| formula | case | functional | remark | result |
|---|---|---|---|---|
| a shorted capacitor of polar (Pca21) Hf0.5Zr0.5O2 (001) between O-ended RuO2(100) electrodes | 8 cation planes thick, ordered alloy, rutile RuO2 strained to fit the film, abrupt single-domain model, polarization counted from cubic fluorite, with 1/2 H added for each outermost cation at its top interface, polarized away from the top interface, at the interface that the polarization points toward | r2SCAN+rVV10 | not checked against measurements; the film reconstructed here | areal density of contacts from the film's Zr to the electrode's Ru 7.6 per nm²; shortest length of contacts from the film's Zr to the electrode's Ru 2.93 Å; mean length of contacts from the film's Zr to the electrode's Ru 3.22 Å |
| MFM capacitor at 0 V (ferroelectric: Pca21 Hf0.5Zr0.5O2 (001), both electrodes: Si-terminated CoSi2 (001)) | 8 cation planes thick, ordered alloy, fluorite-type CoSi2 strained to fit the film, abrupt single-domain model, polarization counted from cubic fluorite, with 1/2 O removed and 1/2 F added for each outermost cation at its top interface, polarized toward the top interface | LDA on r2SCAN+rVV10 geometries | the same calculation in HSE06 missed its lab check; the electrode is strained by up to 5.1% | electron barrier (interface that the polarization points away from) 1.28 eV; electron barrier (interface that the polarization points toward) 1.52 eV; hole barrier (interface that the polarization points away from) 2.70 eV; hole barrier (interface that the polarization points toward) 2.45 eV |
| gas-phase DEA channel GaCl2(NC4H8) + e⁻ → GaCl2 + NC4H8⁻ | ligand: pyrrolidino | CCSD(T)//ωB97X-D3(BJ) | not checked against measurements | thermochemical threshold energy at 0 K 2.68 eV |
| splitting of chemisorbed CH3CH(CH3)NCH into adsorbed CH3C(CH3)NCH and a hydrogen adatom on Al-terminated NiAl(100) | - | rev-vdW-DF2 | this method missed its lab check | activation barrier from the adsorbed reactant 1.02 eV |
| the reaction N2H4* → NH2NH* + H* on Ru(0001) precovered with 1.9 chd per nm² | 1.59 nm² cell, chd: 1,3-cyclohexadiene | RPBE//rev-vdW-DF2 | the clean surface's cell may differ in width | energy of the transition state less that on the clean surface, both relative to the gas 0.45 eV |
| Fd-3m diamond doped to a level of 5.5×10²¹/cm³ by replacing 3.12% of its C with Al | neutral dopants in a periodic supercell, undoped r2SCAN lattice parameters, without SOC | r²SCAN | not checked against measurements; its carriers are neither clearly free nor bound | shift of the conduction band edge on doping (aligned at the host's cores) 0.193 eV; spectral weight kept by the conduction band edge 88 %; share of the conduction band edge on Al 5.1 % |
| Mg_Ga near the Al2O3/Al0.25Ga0.75N(0001) interface | 3.5 Å into the Al0.25Ga0.75N from its (0001) gallium-face interface with Al2O3 (interface 1) | r²SCAN | one site in one model; shallow levels aren't counted | stable charge with the Fermi level at the VBM of Al0.25Ga0.75N 0.00 e; stable charge with the Fermi level at the CBM of Al0.25Ga0.75N -1 e |
| initially bare tetragonal SrTiO3(001), SrO-ended, after replacing 2.5 O per nm² by S | surface unit cell of 1.21 nm² | r2SCAN+rVV10 | from a provisional projection | mean ICOHP of the intact back bonds to O before the modification (surface Sr bonded to 1 S of the added atoms) -0.62 eV; mean ICOHP of the intact back bonds to O after the modification (surface Sr bonded to 1 S of the added atoms) -0.58 eV |